Simulation summary

With DFT (r2SCAN), we obtain for a Zn atom (with a share of the trapped electrons; neighbours O at 1.91, 2.00 and 2.36 Å; nearest metal Zn at 2.50 Å; 1.67 Å from the defect) at an O vacancy holding one H (charge -1; as H on metal; the missing O was bonded to 1 In, 1 Ga and 2 Zn; nearest metals Zn at 1.7 Å, Zn at 1.8 Å, Ga at 1.8 Å, In at 2.6 Å and Zn at 3.3 Å) in a-InGaZnO$_{4}$ obtained at a quenching rate of 270 K ps⁻¹ (remark: such values missed their lab check; a learned potential made the glass; it may ionize in a larger cell; metals trap two of the electrons, and in HSE06 such forms are almost never as stable as charge +1) a ⁶⁷Zn NMR quadrupolar coupling parameter C_Q of 32.4 MHz and an EFG tensor asymmetry of 0.76.